{"formula": "amorphous In-Ga-Zn oxide (In:Ga:Zn = 1:1:2)", "case": "O atom (bonded to 1 In, 1 Ga and 2 Zn at 1.95 to 2.16 Å), defect-free, quenched sample 2", "xc": "r²SCAN with semicore states", "remark": "such values missed their lab check; a learned potential made the glass", "oxygen-17 quadrupolar coupling C_Q [MHz]": -2.31}
{"formula": "melt-quenched amorphous InGaZnO4 (quench rate 270 K/ps)", "case": "O atom (bonded to 1 In, 1 Ga and 1 Zn at 1.84 to 2.08 Å), undefected host, quenched structure no. 6", "xc": "HSE06 on r²SCAN geometries", "remark": "such values missed their lab check; a learned potential made the glass", "oxygen-17 quadrupolar coupling C_Q [MHz]": 4.49}
{"formula": "amorphous InGaZnO_x (In/Ga/Zn molar ratio 2/1/1)", "case": "O atom (bonded to 1 In and 2 Ga; to 2 In and 2 Ga without the defect; 2.23 Å from the defect) at an O vacancy (charge +2; the missing O was bonded to 2 Ga and 1 Zn; nearest metals Zn at 2.0 Å, Ga at 2.2 Å, Ga at 2.3 Å, Ga at 2.5 Å and Ga at 3.3 Å)", "xc": "LAK on r²SCAN geometries", "remark": "such values missed their lab check; a learned potential made the glass", "oxygen-17 quadrupolar coupling C_Q [MHz]": 4.34}
{"formula": "amorphous In-Ga-Zn oxide (In:Ga:Zn = 4:2:3)", "case": "O atom (bonded to 2 In, 1 Ga and 1 Zn; 3.30 Å from the defect) at an O vacancy holding one H (charge +1; as H on metal; the missing O was bonded to 3 In; nearest metals In at 2.0 Å, In at 2.2 Å, In at 2.2 Å, Ga at 3.0 Å and Zn at 3.1 Å)", "xc": "HSE06 on r²SCAN geometries", "remark": "such values missed their lab check; a learned potential made the glass", "oxygen-17 quadrupolar coupling C_Q [MHz]": -2.79}
{"formula": "amorphous In-Zn mixed oxide with a molar In-to-Zn ratio of 1:3", "case": "O atom (neighbours Zn at 1.98 Å (which has 4 O), Zn at 1.99 Å (4 O), Zn at 2.06 Å (3 O), In at 2.10 Å (5 O); 2.74 Å from the defect) at an O vacancy (charge 0; the missing O was bonded to 2 In and 2 Zn; nearest metals Zn at 1.6 Å, Zn at 1.8 Å, In at 1.9 Å, In at 2.8 Å and Zn at 2.9 Å)", "xc": "LAK on r²SCAN geometries", "remark": "such values missed their lab check; a learned potential made the glass; the sign means little, as η is near 1", "oxygen-17 quadrupolar coupling C_Q [MHz]": 0.77, "η (EFG)": 0.90}